crystal, functional, remark, upper-limit estimate of log10(k_∞ / s⁻¹) at T = 200 °C, upper-limit estimate of log10(k_∞ / s⁻¹) at T = 300 °C, upper-limit estimate of log10(k_∞ / s⁻¹) at T = 400 °C
gas-phase reaction CoCl2 → CoCl + Cl, a collision-limit estimate on r²SCAN-D4//PBE0-D3(BJ), not checked against measurements, -30.6, -22.4, -16.6